C6H6BClO2 in P21/c
functional: r²SCAN+rVV10
n(O 2p) per atom summed over filled states: 4.9
barycentre of the filled part of the O 2p band referenced to the valence band edge E_v: -4.53 eV
n(Cl 3p) per atom summed over filled states: 5.1
barycentre of the filled part of the Cl 3p band referenced to the valence band edge E_v: -2.62 eV